- TlV4O10 (#2): r2SCAN+U total spin magnetic moment with spin-orbit coupling 1.00 μB per formula unit
- Ba2PtGa (#160): r2SCAN+rVV10 total spin magnetic moment with spin-orbit coupling 0.68 μB per formula unit
- Y4IrIn (#216): DFT-r2SCAN total spin magnetic moment with spin-orbit coupling 0.10 μB per formula unit
- CeHTe (#194): DFT-r2SCAN total spin magnetic moment with spin-orbit coupling 0.99 μB per formula unit
- Ba3Au2 (#148): DFT-r2SCAN total spin magnetic moment with spin-orbit coupling 0.13 μB per formula unit